Simulation summary

Task: estimate the ωB97X-D3(BJ) result for gaseous P(OMe)3 (name: trimethoxyphosphine).
Answer: smallest phosphorus–oxygen internuclear separation (central atom to ligand) 1.610 Å, center-to-ligand d_max(P–O) 1.644 Å, narrowest O–P–O angle 96 deg and ∠(O–P–O)_max 103 deg

Q: What does ωB97X-D3(BJ) give for gaseous P(OH)2 (name: dihydroxophosphorus)?
A: The smallest phosphorus–oxygen internuclear separation (central atom to ligand) is 1.627 Å, the center-to-ligand d_max(P–O) is 1.654 Å and the O-P-O bond angle is 98 deg.